crystal, symmetry, functional, result
CaRuRhC₂, #119, r²SCAN, ε_1 at 633 nm 5.3; imaginary permittivity ε″ at 633 nm 14
La₂RhCu₂, #12, r²SCAN, unscreened plasma energy of the conduction electrons 2.78 eV; unscreened plasma energy (minimum over polarisation directions) 2.39 eV; first (lowest) plasmon energy 10.99 eV; plasmonic figure of merit −ε′/ε″ at 633 nm 0.04; solar absorptance of an opaque sample 43 %; T_vis of a 10 nm film 26 %
Hf₂ZrPd₄Si₄, #71, r²SCAN, ε_2^inter(0.5 eV) 66; ε_2^inter(0.75 eV) 33; ε_2^inter(1 eV) 28; ε_2^inter(1.25 eV) 27; ε_2^inter(1.5 eV) 26; ε_2^inter(2 eV) 19
BaSrEuBiO₆, #2, r²SCAN, abs(m_spin) on Eu (SOC) 5.89 μ_B; total m_s (with SOC) 5.98 μB per formula unit
ScAg₃Zn₈, #156, r²SCAN, density of states at the Fermi level 0.35 per eV per atom
YAgS₂, #166, r2SCAN+rVV10, electron effective mass 0.59 mₑ
Mg₂PdAu₈, #12, r²SCAN, ε_2^inter(3 eV) 8.7; ε_2^inter(5 eV) 4.7
BaSmCuS3, Cmcm, r²SCAN, electron effective mass 0.60 mₑ